First-principles data

Al3Pt2Ru2Ti (P4mm, tetragonal) was studied in DFT-HSE06 (remark: doubtful: it includes the strain energy of another functional's geometry), where its formation energy from the elements equals -1.08 eV atom⁻¹.